DFT results

GGA-PBEsol run on MgGeZn2SO3 (Pmm2) (remark: doubtful: the cell and its end members may not have kept one structure) finished: formation energy referenced to the Pmm2 phases of MgGeZn2O4 and MgGeZn2S4 = 32.14 meV per atom